DFT results

| formula | symmetry | functional | result |
|---|---|---|---|
| Ni<sub>5</sub>SrZn<sub>7</sub> | No. 44 | DFT-r2SCAN | plasma frequency 4.23 eV; rms Fermi velocity 4.97 ×10⁵ m/s; resistivity times mean free path 14.4 ×10⁻¹⁶ Ω m²; lowest plasma frequency 2.76 eV; highest plasma frequency 5.43 eV; resistivity times mean free path along best axis 9.11 ×10⁻¹⁶ Ω m² |
| C<sub>24</sub>H<sub>24</sub>Cu<sub>2</sub>N<sub>6</sub>O<sub>12</sub> | No. 2 | DFT-HSE06 | calculated band gap 3.9 eV |
| K3YIr2O9 | P63/mmc | DFT-r2SCAN | energy of formation -1.7 eV/atom |
| HfO<sub>12</sub>Rb<sub>2</sub>U<sub>3</sub> | No. 166 | r2SCAN shifted to the HSE06 gap | onset of direct absorption at 1 per μm 4.22 eV; calculated onset above band gap 0.49 eV; onset of direct absorption at 10 per μm 4.57 eV; direct absorption at 589 nm 0.00 per μm; efficiency of an ideal solar cell 0.5 μm thick by direct absorption 0.0 % |
| AlLa<sub>5</sub>Mg<sub>4</sub> | No. 123 | DFT-r2SCAN | mean Bader basin volume (La) 31.2 Å³; mean Bader basin volume (Mg) 29.6 Å³; mean Bader basin volume (Al) 33.6 Å³ |
| La<sub>3</sub>Pt<sub>2</sub>RuSn<sub>3</sub> | No. 189 | DFT-r2SCAN | wavelength (dip in reflectance) 420 nm; reflectance (dip in reflectance) 44 % |
| Y2Ni2Si | C2/c | DFT-r2SCAN | volume 18 Å³/atom |
| K3GdP2S8 | P21 | r2SCAN+rVV10 | mean Bader charge (K) 0.85 e; mean Bader charge (Gd) 1.95 e; mean Bader charge (P) 1.64 e; mean Bader charge (S) -0.97 e |
| CrB-type AlHf | - | DFT-r2SCAN | mean interband ε2 from 800 to 2500 nm 22 |
| AgLuPb | No. 189 | DFT-r2SCAN | interband ε2 (3 eV) 19; interband ε2 (5 eV) 6.7 |
| Na4Ac3ScS8 | R-3m | r2SCAN+rVV10 | energy of formation -2.0 eV/atom |
| Bi<sub>2</sub>La<sub>4</sub>Sn | No. 122 | DFT-r2SCAN | mean spins with what they induce (La) 0.45 μB |